DFT results

At the HSE06 level, KLiF2 (space group C2/m) shows a K–neighbour distance averaged over the 6 closest atoms of 2.671 Å and a Li–neighbour distance averaged over the 6 closest atoms of 2.148 Å.